We ran r2SCAN+U+rVV10 on NaTl₂VBr₆ in R3̄ and found that its per-atom electron population of the occupied Tl(6s) states is 2.0, its band center ε_6s − E_VBM of occupied Tl states is -3.50 eV, its per-atom electron population of the occupied Tl(6p) states is 0.8, its per-atom electron population of the occupied V(3d) states is 3.4, its band center ε_3d − E_VBM of occupied V states is -1.78 eV and its per-atom electron population of the occupied Br(4p) states is 5.5.

When TmMn₂Ge₂ in I4/mmm is calculated with DFT (r2SCAN), the electronic density of states at the Fermi level N(EF) is 0.52 per eV per atom.